Computed values

transition-state theory on r²SCAN+rVV10 run on amorphous SiO2 with 4.1×10¹⁴ OH/cm², reaction [C4H9O3P]H* + MoOCl4 → [C4H9O3P]MoOCl3* + HCl at a full inhibitor layer of butylphosphonic acid (bound by BuPO3H2 + OH* → PC4H10O3* + H2O; 3.4 per nm²), 1.45 nm² cell, gas at 10 Pa (remark: not checked against measurements; an unconfirmed saddle; one patch of a glass that a learned potential made; the slab has a lower form; with estimated vibrations) finished: Arrhenius parameter Ea for the rate constant from the adsorbed state at 400 °C = 0.90 eV, log10 of the pre-exponential factor for the reaction from the adsorbed state in s⁻¹ at 400 °C = 12.6, log10[k(400 °C)/s⁻¹] for the adsorbed precursor state reacting = 5.8, lg of the reactive collision probability at the surface at 400 °C = -6.1